Simulation summary

When triclinic BaBi6O20As4 (space group P-1, triclinic) is calculated with HSE06 hybrid DFT, the calculated energy gap is 4.7 eV. When K5OCl (space group C2/c) is calculated with HSE06 hybrid DFT, the calculated energy gap is 0.0 eV. We ran HSE06 hybrid DFT on Pd(SO4)2·2H2O (space group P21/c) and found that its calculated energy gap is 3.0 eV. We ran r2SCAN meta-GGA on Zr2Ru3Bi2 (space group R3m) and found that its calculated energy gap is 0.4 eV. We ran HSE06 hybrid DFT on trigonal GaBaRbF6 (space group P-31c, trigonal) and found that its calculated energy gap is 8.1 eV. When monoclinic PuNiCs2O6 (space group C2/m, monoclinic) is calculated with HSE06 hybrid DFT, the calculated energy gap is 2.0 eV. When PaSnCl6 (space group R-3) is calculated with r2SCAN+rVV10, the calculated energy gap is 1.1 eV. When hexagonal Rb2SiF6 (space group P6_3mc, hexagonal) is calculated with HSE06 hybrid DFT, the calculated energy gap is 9.6 eV. When triclinic HgC3NH4Br2 (space group P-1, triclinic) is calculated with r2SCAN+rVV10, the calculated energy gap is 2.9 eV. We ran r2SCAN meta-GGA on orthorhombic URhNaSe3 (space group Cmcm, orthorhombic) and found that its calculated energy gap is 0.0 eV. When monoclinic TiCaO3 (space group P2_1/c, monoclinic) is calculated with HSE06 hybrid DFT, the calculated energy gap is 5.3 eV. As measured, TiCaO3 (perovskite) has a band gap of 3.5 eV (approximate value). When tetragonal ReKCs2O4 (space group I-4, tetragonal) is calculated with HSE06 hybrid DFT, the calculated energy gap is 2.9 eV. When monoclinic TlEuC2O6 (space group C2/c, monoclinic) is calculated with HSE06 hybrid DFT, the calculated energy gap is 2.2 eV. We ran r2SCAN meta-GGA on rock-salt KH and found that its calculated energy gap is 3.9 eV. We ran HSE06 hybrid DFT on triclinic C8H20NiO8 (space group P-1, triclinic) and found that its calculated energy gap is 6.1 eV. When orthorhombic MnCaSrS3 (space group Cmcm, orthorhombic) is calculated with r2SCAN meta-GGA, the calculated energy gap is 2.0 eV.